Hg4I5Pa (I4/m, #87); r2SCAN+rVV10; shortest Pa–I bond length 2.89 Å; nearest-neighbour Hg–Hg distance 3.08 Å
AsCaI6Tl (P312, #149); r2SCAN+rVV10; heat of formation -0.82 eV/atom
LaMnO6RuSr (Pc, #7); r2SCAN+U; heat of formation -2.58 eV/atom
PdRb2Te2 (Immm, #71); r2SCAN + SOC; energy separation of the spin-split valence bands 0.00 meV; VB spin-splitting coefficient α 0.00 eV Å; magnitude of the conduction-band spin splitting 0.00 meV; conduction-band spin-splitting coefficient α 0.00 eV Å
Co2P2O7 (P-1); r2SCAN+U; ratio of bulk modulus to shear modulus 2.45; longitudinal sound velocity 7.31 km s⁻¹; transverse speed of sound 3.76 km s⁻¹; average acoustic velocity 4.21 km s⁻¹; Debye characteristic temperature 567 K; minimum lattice thermal conductivity κ_min 1.7 W/(m·K)
BaPd2Sb (Pmmn, #59); r2SCAN+rVV10; Fermi-level DOS including spin-orbit effects 0.44 per eV per atom
(CH6N3)(BF4) (R3m, #160); r2SCAN+rVV10; shear modulus μ 7.9 GPa; elastic modulus (E) 21.2 GPa; Poisson's ratio (μ) 0.34; D_calc 1.89 g/cm³; bulk modulus B 16.5 GPa; universal anisotropy factor A_U 4.1
HfCo3B2 (P6/mmm); DFT-r2SCAN; reflectivity at 450 nm 53 %; reflectivity at 550 nm 51 %; reflectivity at 633 nm 59 %; reflectivity at 650 nm 60 %
Nb10Ti (C2/m, #12); DFT-r2SCAN; hyperbolic spectral bandwidth Δ(ħω) 0.00 eV; absorptive part ε_2 of the interband dielectric function averaged from 800 to 2500 nm 27
MnNa2ScSe4 (P2/m, #10); DFT-r2SCAN; total magnetic moment per atom 0.50 Bohr magnetons per atom
MoPd4Pt3 (Pmmn); DFT-r2SCAN; interband imaginary permittivity ε″ at 0.5 eV 124; interband imaginary permittivity ε″ at 0.75 eV 103; interband imaginary permittivity ε″ at 1 eV 82; interband imaginary permittivity ε″ at 1.25 eV 73; interband imaginary permittivity ε″ at 1.5 eV 71; interband imaginary permittivity ε″ at 2 eV 38
C10H15N5O4 (P21, #4); r2SCAN+rVV10; heat of formation -0.33 eV/atom
AlMg2Zn (Cm, #8); DFT-r2SCAN; zinc 3d density of states at the Fermi energy per eV per zinc atom 0.009; aluminum 3p density of states at the Fermi energy per eV per aluminum atom 0.42
AgIn5 (P4/mmm); DFT-r2SCAN; shortest Ag–In bond length 3.01 Å; nearest-neighbour In–In distance 3.28 Å
Bi2K3Te6Ti (C2/m, #12); r2SCAN + SOC; orbital moment μ_L of Bi with magnetisation parallel to [104] -0.008 μ_B; orbital moment μ_L of Ti with magnetisation parallel to [104] -0.026 μ_B; Bi orbital moment for magnetization along [1 0 0.07] -0.006 μ_B; Ti orbital moment for magnetization along [1 0 0.07] -0.035 μ_B
IrO6Ra2Sc (Fm-3m, #225); DFT-r2SCAN; electronic DOS at the Fermi energy 0.28 per eV per atom